First-principles data

When P substituting for As (next to 1 Al and 3 Ga) in GaAl5As3Sb3 (P3m1) (1 in 12) is calculated with DFT-r2SCAN, the substitution energy E<sub>sub</sub> is 0.05 eV.
When a Si-for-Al substitution in tetragonal AlIr<sub>2</sub>TaSr (I-4m2) (1 of 5 replaced) is calculated with DFT-HSE06 (remark: doubtful: it includes the strain energy of another functional's geometry), the substitution energy E<sub>sub</sub> is 0.23 eV.
When W substituting for Ca in CaGa4O7 (C2/c) (1 in 4) is calculated with DFT-PBEsol, the substitution energy E<sub>sub</sub> is 8.34 eV.
We ran PET-OMAD-S (machine-learned potential) on a Sn-for-Ta substitution in trigonal tantalum disilicide (P3<sub>2</sub>12) (1 of 9 replaced) and found that its substitution energy E<sub>sub</sub> is 4.97 eV.
We ran DFT-PBEsol on Ge substituting for Al in In2AlSb3 (P1) (1 in 6) and found that its substitution energy E<sub>sub</sub> is 0.21 eV.
When an Al-for-Si substitution (site 3 of 6) in rhombohedral GeSi<sub>3</sub>C (R3m) (1 of 18 replaced) is calculated with DFT-r2SCAN, the substitution energy E<sub>sub</sub> is 1.19 eV.
We ran DFT-PBEsol on a Bi-for-Te substitution (site 3 of 5) in monoclinic Ge<sub>7</sub>S<sub>2</sub>Te<sub>5</sub> (Cm) (1 of 15 replaced) (remark: doubtful: it relaxed to a cell whose proportions differ from the given one's by over 8%) and found that its substitution energy E<sub>sub</sub> is 1.09 eV.
We ran DFT-PBEsol on a Ta-for-vanadium substitution in orthorhombic vanadium monoselenide (Cmcm) (1 of 16 replaced) (remark: doubtful) and found that its substitution energy E<sub>sub</sub> is 0.88 eV.
We ran vdW-DF-cx on Tl substituting for K in KCuO (I4/mmm) (1 in 12) (remark: doubtful: it includes the strain energy of another functional's geometry) and found that its substitution energy E<sub>sub</sub> is 1.56 eV.
We ran SG4 on Sb substituting for Ge in PtNi3GeSi3 (R3) (1 in 4) (remark: doubtful: it includes the strain energy of another functional's geometry) and found that its substitution energy E<sub>sub</sub> is 0.76 eV.
We ran DFT-PBEsol on Zr substituting for Ti (next to 12 Mn and 4 Ti) in Ti3Mn8Ga (P3m1) (1 in 9) and found that its substitution energy E<sub>sub</sub> is 0.46 eV.
When a Mo-for-In substitution in L12 InPt<sub>3</sub> (Pm-3m) (1 of 8 replaced) is calculated with optB86b-vdW (remark: doubtful: it includes the strain energy of another functional's geometry), the substitution energy E<sub>sub</sub> is -0.21 eV.
When an As-for-Se substitution in monoclinic FeRbSe<sub>2</sub> (C2/c) (1 of 16 replaced) is calculated with r2SCAN+rVV10 (remark: doubtful: it includes the strain energy of another functional's geometry), the substitution energy E<sub>sub</sub> is 1.92 eV.
When a S-for-Te substitution (3-fold site) in orthorhombic AgTe<sub>3</sub>I (Pmna) (1 of 24 replaced) is calculated with PET-OMAD-S (machine-learned potential), the substitution energy E<sub>sub</sub> is 0.02 eV.
When a Ge-for-Sb substitution in monoclinic SbTeSe (C2/m) (1 of 12 replaced) is calculated with DFT-HSE06, the substitution energy E<sub>sub</sub> is 0.75 eV.
When a Sn-for-In substitution (site 1 of 5) in triclinic Ga<sub>3</sub>In<sub>5</sub>Te<sub>2</sub>Se<sub>6</sub> (P1) (1 of 10 replaced) is calculated with r2SCAN+rVV10 (remark: doubtful: it includes the strain energy of another functional's geometry), the substitution energy E<sub>sub</sub> is 1.39 eV.
We ran GAM on Rh substituting for Sb in Cu3SbSe4 (I-42m) (1 in 4) (remark: doubtful: it includes the strain energy of another functional's geometry) and found that its substitution energy E<sub>sub</sub> is 0.64 eV.
When an Ag-for-Hg substitution (site 2 of 4) in triclinic Hg<sub>4</sub>Cd<sub>2</sub>MgTe<sub>7</sub> (P1) (1 of 8 replaced) is calculated with DFT-HSE06, the substitution energy E<sub>sub</sub> is 0.88 eV.
We ran DFT-HSE06 on a Hg-for-Al substitution (site 1 of 2) in triclinic Al<sub>3</sub>Ba<sub>2</sub> (P-1) (1 of 18 replaced) and found that its substitution energy E<sub>sub</sub> is -0.41 eV.
We ran DFT (LDA) on a Li-for-Zn substitution in rhombohedral ZnCu<sub>6</sub> (R-3) (1 of 4 replaced) (remark: doubtful: it includes the strain energy of another functional's geometry) and found that its substitution energy E<sub>sub</sub> is 0.25 eV.
When Ag substituting for Zn in LaPt2Zn3 (P6/mmm) (1 in 18) is calculated with DFT (LDA) (remark: doubtful: it includes the strain energy of another functional's geometry), the substitution energy E<sub>sub</sub> is 0.48 eV.
When a Br-for-S substitution (8-fold site) in hexagonal HgRb<sub>6</sub>S<sub>4</sub> (P6<sub>3</sub>mc) (1 of 16 replaced) is calculated with SCAN+rVV10 (remark: doubtful: it includes the strain energy of another functional's geometry), the substitution energy E<sub>sub</sub> is -0.22 eV.
We ran DFT-HSE06 on a Zr-for-Ti substitution (12-fold site) in trigonal Ti<sub>2</sub>As (P31m) (1 of 18 replaced) and found that its substitution energy E<sub>sub</sub> is 0.59 eV.
When a Mo-for-Ta substitution in tetragonal Al<sub>2</sub>ZnTa (P4/mmm) (1 of 8 replaced) is calculated with PET-OMat-S (machine-learned potential), the substitution energy E<sub>sub</sub> is 0.32 eV.